Calculated properties

Crystal	Space group	Functional	Theoretical energy band gap [eV]
monoclinic Cs3 I1 S4 Si1 Sr1	P21/c	hybrid DFT (HSE06)	4.1